Task: estimate the DFT-PBEsol result for intermetallic TiPt$_6$Sn (P4/mmm, no. 123).
Answer: formation energy per atom -0.64 eV atom⁻¹

Task: estimate the DFT-r2SCAN result for Nd$_2$SbO (P4/nmm, no. 129) (remark: 4f moments left out).
Answer: net magnetization 0.00 Bohr magnetons per atom

Task: estimate the r2SCAN+rVV10 result for Sn$_2$SbTe$_2$ (R$\bar{3}$m, no. 166).
Answer: shear modulus G 15 GPa and modulus of elasticity in tension 38 GPa

Q: What does DFT-r2SCAN give for lutetium hafnium nitride (LuHfN$_2$) (R$\bar{3}$m, no. 166)?
A: The electron-phonon resistivity at 300 K is 12.0 μΩ cm.

Q: What does DFT-r2SCAN give for a (103)-oriented intermetallic Zr$_6$RuOs$_2$ surface (I4/mcm, no. 140)?
A: The WF is 3.88 eV.

Q: What does r2SCAN, from the Fermi surface give for barium bismuth oxide (Ba$_4$Bi$_3$O$_{11}$) (Amm2, no. 38)?
A: The mean plasma energy ħω_p is 1.30 eV.

Experimentally, Si (Fd-3m) has a work function of 4.85 eV (single crystal, (111) face, 2x1 reconstructed surface).
Q: What does DFT-r2SCAN give for the (111) surface of Si (Ia-3)?
A: The WF is 4.75 eV.

Q: What does r2SCAN+rVV10 give for Zr$_2$WSiS$_8$ (P312, no. 149)?
A: The formation energy per atom is -1.21 eV atom⁻¹.

Task: estimate the G0W0@r2SCAN result for C$_{12}$H$_{14}$BN (P1, no. 1).
Answer: computed difference between the direct and fundamental G0W0 band gaps without excitonic effects 0.01 eV

Task: estimate the the Bethe-Salpeter equation for an X-ray absorption spectrum (on r2SCAN's bands) result for SOF$_2$ (Cm, no. 8).
Answer: BSE absorption cross-section at the first S K-edge peak 0.74 Mb

Q: What does PBE0 give for Na$_4$Al$_2$TaNbO$_{10}$ (Pm, no. 6)?
A: The computed E$_g$ (direct) is 4.87 eV and the ρ is 4.43 g/cc.

Task: estimate the DFT-PBEsol result for nickel hafnium sulfide (Ni$_3$Hf$_7$S$_{14}$) (P$\bar{3}$, no. 147).
Answer: V/N 18.2 Å^3/atom